DFT results

crystal	space group	system	theory	result
Au3 Bi4 Sm3	No. 220	-	r²SCAN, quasi-harmonic to first order	mean linear thermal expansion at 300 K by r2SCAN 14.4 10⁻⁶/K; mean linear thermal expansion from 300 to 1000 K by r2SCAN 14.6 10⁻⁶/K; mean Grüneisen parameter at 300 K by r2SCAN 2.12; thermal pressure coefficient at 300 K by r2SCAN 3.25 MPa/K
NiO2 (nickel dioxide)	No. 227	-	r²SCAN+U, Reuss's bound at 300 K	Reuss bulk modulus at 300 K by r2SCAN+U 119.3 GPa
Cu2TiTa3O11	Cc	temperature: 300	Boltzmann equation in r²SCAN+U	mean width of the phonons, as a share of their frequency, in r2SCAN+U at 300 K 3.0 %; share of the lattice thermal conductivity that is tunnelling between modes at 300 K by the Boltzmann equation in r2SCAN+U 33.15 %
Ni3 Sb1	No. 221	-	r²SCAN	energy above competing phases 40 meV/atom; states at Fermi level 0.83 per eV per atom